Calculated properties

iridium dinitride (P2₁/c, no. 14), under biaxial strain of -2.25% in the (100) plane by PBEsol → mean in-plane stress (negative in compression) -23.95 GPa
Sn₂Sb₂Te₃S₂ (Cm, no. 8), under biaxial strain of -3% in the (100) plane by LDA → mean in-plane stress (negative in compression) -3.803 GPa
Ba₂BiBr (R3̄m, no. 166), -3% (0001) biaxial strain, out-of-plane dimension fixed by r²SCAN → mean in-plane stress (negative in compression) -1.970 GPa
BaNiO₂ (Cmcm, no. 63), +2.4% (100) biaxial strain, out-of-plane dimension fixed by r²SCAN → mean in-plane stress (negative in compression) 4.498 GPa
HgPb3Se2Te2 (Cmmm), +2.4% biaxial strain in the (010) plane, other dimensions held by r²SCAN → mean in-plane stress (negative in compression) 2.868 GPa
Ni₂Cu₃ (Immm, no. 71), under biaxial strain of +2% in the (100) plane by HISS → mean in-plane stress (negative in compression) 3.314 GPa
Ba₂HgAs₂ (Cmc2₁, no. 36), -2.4% (001) biaxial strain, out-of-plane dimension fixed by r²SCAN → mean in-plane stress (negative in compression) -2.549 GPa
LiYbAg₂Sb₂ (P3̄m1, no. 164), under biaxial strain of +1.5% in the (0001) plane by r²SCAN → mean in-plane stress (negative in compression) 1.666 GPa